[BEEF-vdW] In2PtPd [Fm-3m] (remark: without LO-TO splitting): top zone-centre optical mode = 136 cm⁻¹
[MACE-MPA-0 (machine-learned potential)] In5Pd2Sr [Immm] (remark: without LO-TO splitting): top zone-centre optical mode = 186 cm⁻¹
[HSE06 hybrid DFT] IrTi2 [I4/mmm] (remark: without LO-TO splitting): top zone-centre optical mode = 387 cm⁻¹
[SevenNet-l3i5+D3(BJ) (machine-learned potential)] ordered MoS0.5SeTe0.5 [Pm], -1% biaxial strain in the (001) plane (remark: without LO-TO splitting): top zone-centre optical mode = 378 cm⁻¹
[PET-MAD-S 1.6 (machine-learned potential)] Ca2PtO4 [Imma] (remark: without LO-TO splitting): top zone-centre optical mode = 628 cm⁻¹
[PET-OMat-S (machine-learned potential)] TaRh2Ga [I4/mmm] (remark: without LO-TO splitting): top zone-centre optical mode = 205 cm⁻¹
[GGA-PBEsol] rhombohedral perovskite lanthanum gallium oxide, at 5 GPa (remark: without LO-TO splitting): top zone-centre optical mode = 729 cm⁻¹
[r2SCAN meta-GGA] SnCuPtMg [F-43m] (remark: without LO-TO splitting): top zone-centre optical mode = 250 cm⁻¹